Compound, Space group, System, Theory, Remark, E_form [eV atom⁻¹], measured
RuCoIrSi6, P3m1, -, optB86b-vdW, doubtful: it includes the strain energy of another functional's geometry, -0.36, -
hexagonal Co₆Ge₃Si₃Ti, P6̄m2, -, PET-OMat-S (machine-learned potential), -, -0.45, -
NaTiNb2O6, P4/mmm, -, DFT-PBE, -, -2.24, -
trigonal Cd₅CoO₆, P3m1, -, DFT-PBE, -, -0.94, -
orthorhombic As₂CdGe, Aem2, -, DFT-PBE, -, -0.07, "As2CdGe (I-42d): formation enthalpy -64.8 kJ/mol, or -0.168 eV/atom"
In2GaPAs2, Imm2, -, revPBE, -, -0.29, -
4H-CSi, -, started as P63mc (form 1), SevenNet-0+D3(BJ) (machine-learned potential), -, -0.33, "formation enthalpy -66.6 kJ/mol, or -0.345 eV/atom (4H)"
hexagonal ordered Ge₀.₅Si₀.₅O₂, P6₃mc, -, DFT-PBEsol, -, -2.18, -
KTiSSe, Pmm2, -, DFT-PBE, -, -1.18, -
PtAgCuAl, F-43m, -, DFT-PBEsol, -, -0.31, -
monoclinic HfO₅W, Cc, -, DFT-PBE, -, -2.67, -
Al3B5As8, P3m1, -, PBE+D4, doubtful: it includes the strain energy of another functional's geometry, 0.23, -
rhombohedral AlCd₃InO₆, R3m, -, SevenNet-l3i5 (machine-learned potential), -, -1.34, -
trigonal CN₂Ta₂Ti, P3̄m1, -, DFT-PBE, doubtful: it includes the strain energy of another functional's geometry, -1.08, -
Bi5Sb3, R3m, -, MACE-MPA-0 (machine-learned potential), -, -0.01, -
hexagonal F₉FeMn₂Rb₃, P6₃/mmc, -, PBE+U, -, -2.94, -